Simulation summary

Q: What does MACE-MPA-0 (machine-learned potential) give for Zr2Nb3CN4 (Immm) (-3% biaxial strain in the (001) plane)?
A: The strain-induced change in total energy is 29.16 meV/atom and the average in-plane stress (tensile positive) is -13.91 GPa.

Q: What does PBE0@PBE give for a 2D form of ordered In0.5Ga0.5Te?
A: The calculated electronic band gap is 2.75 eV.

Task: estimate the MACE-MPA-0 (machine-learned potential) result for AgCu6In5 (P3m1).
Answer: Hill-averaged shear modulus GH 5.07 GPa, polycrystalline Young's modulus (Hill) 14.81 GPa, C11 67.31 GPa, C12 57.66 GPa, C13 55.97 GPa and C33 86.18 GPa

Q: What does PBE give for LaPbAlTiO6 (F-43m)?
A: The me* is 1.50 mₑ.